Calculations on C8 Mo1 Nb2 Ta5 (space group Pm) with HSE yield a density of states within about 0.4 eV of the Fermi energy of 0.531 states/eV per atom.

With r²SCAN, we obtain for an Ag2 Cu3 F8(110) slab (space group C2/m) (15.3 Å thick film) a largest atomic spin magnetic moment of 0.773 μ_B.

With MACE-MPA-0 (machine-learned potential), we obtain for UPt5 (space group F-43m) a formation energy of -0.5 eV atom⁻¹.

Calculations on Ag substituting for Ni (4-fold site) in Y2RuNi3Si4 (space group P-4m2) (1 in 12) with BEEF-vdW yield a density of states within about 0.4 eV of the Fermi energy of 0.412 states/eV per atom.

Calculations on an ordered CdSe0.75Te0.25(11-20) slab (space group R3m) (4.4 Å thick film) with HSE yield a γ_surf of 0.2 J/m2.

With vdW-DF-cx, we obtain for the (11-20) surface of Zr4C3P (space group R-3m) (8.4 Å film) a computed band gap of 0.0 eV.

With r²SCAN, we obtain for the (110) surface of ZrCoNiZn (space group F-43m) (4.2 Å film) a mean nearest-neighbor separation of 2.393 Å, a film thickness (nucleus to nucleus) of 2.360 Å and a closest atom–atom distance of 2.323 Å.

Calculations on a Cd dopant on a Sn site in Sn3 Zr5 (space group P63/mcm) (site fraction 1/12) with GGA-PBEsol yield an energy of substitution of 1.6 eV.

With GGA-PBEsol, we obtain for Al2 Co1 Ir1 O8 (space group Immm) a total magnetic moment per atom of 0.0 μB per atom.

With GGA-PBEsol, we obtain for an As1 In3 P2(100) slab (space group C2) (18.9 Å thick film) a CBM depth below vacuum of 4.3 eV.

Calculations on a C dopant on a N site in N1 Sc1 Zr1 (space group P3m1) (site fraction 1/9) with r²SCAN+D3(BJ)-ATM yield a density of states within about 0.4 eV of the Fermi energy of 0.693 states/eV per atom.

With HISS, we obtain for a Be2 Mg1 Te3(010) slab (space group Cc) (18.9 Å thick film) an ionisation energy of 6.0 eV.

With GGA-PBEsol, we obtain for a (100)-oriented film of Co1 Se2 (film thickness ~9 Å) a density of states within about 0.2 eV of the Fermi energy of 0.614 states/eV per atom.

Calculations on Fe5Co2 (space group R-3m) with vdW-DF2 yield a total magnetic moment per atom of 2.2 μB per atom.

Calculations on L12 MnPd3 (space group Pm-3m) with GGA-PBEsol (remark: doubtful) yield an avg. Fermi velocity vF of 2.844 10⁵ m/s.

Calculations on K2 Rh2 S1 Se3 (space group Cm) with r²SCAN yield a formation energy of -0.9 eV atom⁻¹.

With PET-MAD-S 1.6+D3(BJ) (machine-learned potential), we obtain for a neutral Sn antisite on the Hf site (next to 3 S and 3 Se) in Hf2 S4 Se2 Sn1 (space group P3m1) (36-atom cell, chemical potentials of the pure elements) a defect formation energy of 3.9 eV.

With HSE, we obtain for a neutral Pt antisite on the Sn site in Pt1 Se6 Sn2 (space group P-31m) (periodic cell with 27 atoms) a computed width of the largest electronic gap close to EF of 1.433 eV and a computed E_LUMO − E_HOMO of 1.433 eV.

Calculations on a neutral Li interstitial defect in Mo1 S8 V2 W1 (space group P-6m2) (36-atom cell, chemical potentials of the pure elements) with r²SCAN+D3(BJ)-ATM yield a defect formation energy of -2.0 eV.

With r²SCAN, we obtain for Zn substituting for Al in ZrAgAl (space group P63/mmc) (1 in 12) a density of states within about 0.4 eV of the Fermi energy of 0.682 states/eV per atom.

With GAM, we obtain for Nb5 Si3 (space group P63/mcm) a density of states within about 0.4 eV of the Fermi energy of 0.686 states/eV per atom.

Calculations on the (110) surface of Zr3Ag5 (space group P4/mmm) (11.8 Å film) with GGA-PBEsol yield a density of states within about 0.2 eV of the Fermi energy of 0.681 states/eV per atom.

Calculations on a Ge6 Ni6 Ti1(10-11) slab (space group P6/mmm) (7.5 Å thick film) with GGA-PBEsol yield a mean nearest-neighbor separation of 2.397 Å, a film thickness (nucleus to nucleus) of 6.099 Å and a closest atom–atom distance of 2.329 Å.

With MS-B86bl, we obtain for Al1 Co1 Ni1 Ti1 (space group F-43m) a density of states within about 0.4 eV of the Fermi energy of 0.863 states/eV per atom.

Calculations on the (100) surface of Mg3Zn2 (space group Immm) (8.8 Å film) with MS0 (remark: doubtful) yield a density of states within about 0.2 eV of the Fermi energy of 0.446 states/eV per atom.

Calculations on an Ag2 F8 Ga1 Ni1(010) slab (space group Cmmm) (11.1 Å thick film) with r²SCAN yield a density of states within about 0.2 eV of the Fermi energy of 0.290 states/eV per atom, a spin polarization near the Fermi level of 86.95 % and a largest atomic spin magnetic moment of 1.552 μ_B.

With SOGGA, we obtain for an Al5 Mg1 Sc4(101) slab (space group P4/mmm) (12.5 Å thick film) a density of states within about 0.2 eV of the Fermi energy of 0.783 states/eV per atom.

In the lab, undoped SrO (Fm-3m) shows a band gap of 5.8 eV. With DSH, we obtain for an As dopant on an O site in NaCl-type SrO (site fraction 1/16) a computed width of the largest electronic gap close to EF of 3.366 eV, a computed E_LUMO − E_HOMO of 0.000 eV and a largest atomic spin magnetic moment of 0.403 μ_B.

With HSE, we obtain for an Al8 Rh1(100) slab (space group I4/mmm) (4.2 Å thick film) a computed band gap of 0.0 eV.

Calculations on Br2 Cl4 K1 Mo1 Rb1 (space group C2) with optPBE-vdW yield a total magnetic moment per atom of 0.2 μB per atom.

With rVV10, we obtain for a 2D form of Te2 W1 (space group P-6m2) (2-layer) an ionisation energy of 4.8 eV.

With r²SCAN, we obtain for the (110) surface of Zr4CN (space group I41md) (10.8 Å film) a work function Φ of 3.1 eV.